DFT results

crystal & symmetry & system & functional & result \\
\hline
AgIn & P6/mmm & Pb substituting for Ag, 1 in 18 & r2SCAN meta-GGA & lattice constant a 5.805 Å; lattice constant c 4.822 Å; mean distance from the doped site to its 10 nearest neighbours 3.054 Å; change in volume per atom 2.483 % \\
Co$_3$Ni$_3$Cu & #160 & Fe$_{\mathrm{Co}}$ (next to 9 Co and 3 Cu), 16.7% Fe substitution & GGA-PBEsol & lattice constant a 2.454 Å; lattice constant c 42.47 Å; mean distance from the doped site to its 12 nearest neighbours 2.481 Å; change in volume per atom 0.237 % \\